Task: estimate the r2SCAN+rVV10 result for BaSrMgTe3 (Pnma).
Answer: band gap pressure coefficient -74.8 meV/GPa, computed V(dE_g/dV) 2.45 eV, computed V(∂Eg^dir/∂V) 2.45 eV and bulk modulus of elasticity 32.7 GPa

Task: estimate the r²SCAN result for W₂CuSmO₈ (P1̄, #2) (remark: 4f levels left out).
Answer: band gap pressure coefficient 4.2 meV/GPa, computed V(dE_g/dV) -0.41 eV and bulk modulus of elasticity 95.5 GPa

Task: estimate the r2SCAN+U result for NiV₃P₄O₁₆ (Pm, #6).
Answer: band gap pressure coefficient -0.5 meV/GPa, computed V(dE_g/dV) 0.04 eV, computed V(∂Eg^dir/∂V) -0.16 eV, logarithmic volume derivative of the magnetic moment 0.08 and bulk modulus of elasticity 71.7 GPa

Q: What does r²SCAN give for M'-type gadolinium orthotantalate?
A: The band gap pressure coefficient is 4.9 meV/GPa, the computed V(dE_g/dV) is -0.76 eV, the computed V(∂Eg^dir/∂V) is -1.93 eV, the logarithmic volume derivative of the magnetic moment is 0.02 and the bulk modulus of elasticity is 155 GPa.

Task: estimate the r²SCAN result for SnPdF₆ (R3̄, #148).
Answer: band gap pressure coefficient 27.4 meV/GPa, computed V(dE_g/dV) -0.66 eV, computed V(∂Eg^dir/∂V) -0.77 eV, logarithmic volume derivative of the magnetic moment -0.05 and bulk modulus of elasticity 24.2 GPa

Task: estimate the r²SCAN result for V₄MnSe₈ (F4̄3m, #216).
Answer: band gap pressure coefficient 4.3 meV/GPa, computed V(dE_g/dV) -0.26 eV, computed V(∂Eg^dir/∂V) -0.26 eV, logarithmic volume derivative of the magnetic moment 0.33 and bulk modulus of elasticity 61.4 GPa

Task: estimate the r²SCAN result for Mg₂As₂O₇·2H₂O (P2₁/c, #14).
Answer: band gap pressure coefficient 45.7 meV/GPa, computed V(dE_g/dV) -2.67 eV, computed V(∂Eg^dir/∂V) -2.39 eV and bulk modulus of elasticity 58.5 GPa

Q: What does r²SCAN give for Cr₂GeVS₆ (R3, #146)?
A: The band gap pressure coefficient is 1.2 meV/GPa, the computed V(dE_g/dV) is -0.11 eV, the computed V(∂Eg^dir/∂V) is 0.27 eV, the logarithmic volume derivative of the magnetic moment is 0.51 and the bulk modulus of elasticity is 95.1 GPa.

Q: What does r²SCAN give for Cu₂LiO₂ (Pnma, #62)?
A: The band gap pressure coefficient is 4.5 meV/GPa, the computed V(dE_g/dV) is -0.45 eV, the computed V(∂Eg^dir/∂V) is -0.53 eV, the logarithmic volume derivative of the magnetic moment is 0.06 and the bulk modulus of elasticity is 99.9 GPa.

Task: estimate the r²SCAN result for CsTa₃O₁₂Se₂ (P3̄m1, #164).
Answer: band gap pressure coefficient 17.6 meV/GPa, computed V(dE_g/dV) -0.63 eV, computed V(∂Eg^dir/∂V) -0.63 eV and bulk modulus of elasticity 35.7 GPa

Task: estimate the r²SCAN result for YPSe (Pnma, #62).
Answer: band gap pressure coefficient -27.9 meV/GPa, computed V(dE_g/dV) 2.09 eV, computed V(∂Eg^dir/∂V) 1.29 eV and bulk modulus of elasticity 75.1 GPa

Q: What does r2SCAN+U give for Cr₄O₃F₉ (P1, #1)?
A: The band gap pressure coefficient is -21.2 meV/GPa, the computed V(dE_g/dV) is 0.97 eV, the computed V(∂Eg^dir/∂V) is 0.66 eV, the logarithmic volume derivative of the magnetic moment is 0.00 and the bulk modulus of elasticity is 45.6 GPa.

Q: What does r2SCAN+U give for MnCuAg₂O₄ (P2/m, #10)?
A: The band gap pressure coefficient is -7.4 meV/GPa, the computed V(dE_g/dV) is 0.93 eV, the computed V(∂Eg^dir/∂V) is -0.22 eV, the logarithmic volume derivative of the magnetic moment is 0.55 and the bulk modulus of elasticity is 125 GPa.

Task: estimate the r²SCAN result for BiPtSbO6 (P-31c).
Answer: band gap pressure coefficient -2.5 meV/GPa, computed V(dE_g/dV) 0.37 eV and bulk modulus of elasticity 147 GPa

Task: estimate the r2SCAN+U result for TiMgBaF₇ (P2₁/c, #14).
Answer: band gap pressure coefficient -1.2 meV/GPa, computed V(dE_g/dV) 0.07 eV, computed V(∂Eg^dir/∂V) 0.02 eV, logarithmic volume derivative of the magnetic moment -0.02 and bulk modulus of elasticity 61.3 GPa

Task: estimate the r²SCAN result for Al17O21N3 (P1).
Answer: band gap pressure coefficient 41.1 meV/GPa, computed V(dE_g/dV) -9.13 eV, computed V(∂Eg^dir/∂V) -9.02 eV and bulk modulus of elasticity 222 GPa

Task: estimate the r2SCAN+rVV10 result for Ca₃Na₂Cl₈ (C2/m, #12).
Answer: band gap pressure coefficient 189 meV/GPa, computed V(dE_g/dV) -2.32 eV, computed V(∂Eg^dir/∂V) -1.96 eV and bulk modulus of elasticity 12.3 GPa

Q: What does r²SCAN give for CuLaCaSe₂S (Cmcm, #63)?
A: The band gap pressure coefficient is -18.6 meV/GPa, the computed V(dE_g/dV) is 0.98 eV, the computed V(∂Eg^dir/∂V) is 0.37 eV and the bulk modulus of elasticity is 52.8 GPa.

Task: estimate the r2SCAN+U result for CaMo(BO3)2 (C2/c).
Answer: band gap pressure coefficient -0.1 meV/GPa, computed V(dE_g/dV) 0.02 eV, computed V(∂Eg^dir/∂V) -0.69 eV, logarithmic volume derivative of the magnetic moment 0.10 and bulk modulus of elasticity 111 GPa

Q: What does r2SCAN+rVV10 give for Cd₃Te₂S (P3m1, #156)?
A: The band gap pressure coefficient is 15.6 meV/GPa, the computed V(dE_g/dV) is -0.73 eV, the computed V(∂Eg^dir/∂V) is -0.73 eV and the bulk modulus of elasticity is 47.0 GPa.

Q: What does r²SCAN give for BaGeSi3O9 (P-6c2)?
A: The band gap pressure coefficient is 52.1 meV/GPa, the computed V(dE_g/dV) is -7.05 eV, the computed V(∂Eg^dir/∂V) is -7.48 eV and the bulk modulus of elasticity is 135 GPa.

Q: What does r2SCAN+rVV10 give for Sr₃GeSe₄ (Pmn2₁, #31)?
A: The band gap pressure coefficient is -57.3 meV/GPa, the computed V(dE_g/dV) is 2.38 eV, the computed V(∂Eg^dir/∂V) is 2.31 eV and the bulk modulus of elasticity is 41.6 GPa.

Q: What does r²SCAN give for AlNiS₂ (I2₁2₁2₁, #24)?
A: The band gap pressure coefficient is -16.8 meV/GPa, the computed V(dE_g/dV) is 1.53 eV, the computed V(∂Eg^dir/∂V) is 0.00 eV, the logarithmic volume derivative of the magnetic moment is 0.27 and the bulk modulus of elasticity is 90.9 GPa.

Task: estimate the r2SCAN+U result for Mn₄Mg₃O₇ (Immm, #71).
Answer: band gap pressure coefficient 20.9 meV/GPa, computed V(dE_g/dV) -3.37 eV, computed V(∂Eg^dir/∂V) -3.15 eV, logarithmic volume derivative of the magnetic moment 0.13 and bulk modulus of elasticity 161 GPa